Compound & System & Theory & Remark & TS energy (relative to the isolated molecule and bare glass) [eV] & Reaction barrier measured from the molecule's most stable state beside the bond [eV] \\
\hline
SrTiO$_{3}$ (amorphous) & reaction Ti-O + H2 → Ti-H + H-O of one molecule with one Ti-O bond, at one 1.8 Å bond picked as typical, with the attacked Ti bonded to 4 O, and the leaving O to 1 Ti and 4 Sr at angles of 83°, 86°, 106° and 120° to the bond & r²SCAN on r²SCAN+rVV10 geometries & barely checked against measurements; a learned potential made the glass; other bonds change too; probably about 0.2 eV too low, to judge by coupled cluster on molecules; the search is unsure in glasses with a metal; reducing the cations instead may be far more favourable; the attacked bond doesn't fully break & 1.89 & 1.92 \\